BLYP predicts that an In dopant on a Pb site in Ti₆Pb₂O (space group P3̄m1) (1 in 6) (remark: doubtful: it includes the strain energy of another functional's geometry) has a substitutional energy of -0.5 eV.
r2SCAN meta-GGA predicts that a Cl dopant on a Se site in Fr₂PdSe₂ (space group Immm) (1 in 14) has a substitutional energy of -0.3 eV.
DFT (PBEsol) predicts that V substituting for Sn in Ag2HgSnS4 (space group Pmn21) (1 in 4) has a substitutional energy of -0.8 eV.
SOGGA gives a La dopant on a Ba site in BaAu₃Si (space group C2/m) (1 in 6) (remark: doubtful: it includes the strain energy of another functional's geometry) a substitutional energy of -0.4 eV.